| compound | case | method | remark | ¹⁷O QCC (C_Q) [MHz] |
|---|---|---|---|---|
| a-InGaZnO4 (cooling rate 270 K/ps) | O atom (bonded to 2 Ga and 2 Zn at 1.90 to 2.10 Å), melt-quench model no. 8, without defects | HSE06 on r²SCAN geometries | such values missed their lab check; a learned potential made the glass | -2.19 |
| amorphous multicomponent oxide with In, Ga and Zn cations in a mole ratio of 2:1:1 | O atom (bonded to 3 In and 1 Ga; 3.65 Å from the defect) at interstitial H (charge +1; as a hydroxyl; nearest metals In at 2.7 Å, In at 2.7 Å, In at 2.8 Å, In at 3.2 Å and Ga at 3.4 Å) | HSE06 on r²SCAN geometries | such values missed their lab check; a learned potential made the glass | 2.06 |